## the fourth transition state in the aqueous cleavage of the Si-N bond of SiF3-NHSi(NH2)3 (a cluster model of silicon nitride) by F⁻, 3 further explicit waters, etchant at 1 mol/L, associative path; at this point: H transfer
B3LYP-D4/C-PCM results
length of the Si–N bond to the leaving group: 1.947 Å
magnitude of the imaginary frequency ν‡: 878 cm^-1